Formula & Space group & System & Theory & Result \\
\hline
TiNbAlC & P-6m2 & (11-20)-oriented surface, t_film = 7.7 Å & MACE-MPA-0 (machine-learned potential) & specific surface energy 2.35 J/m² \\
Hf6S10TeSe & - & two-dimensional structure & PBE & formation energy from the elements -1.50 eV per atom \\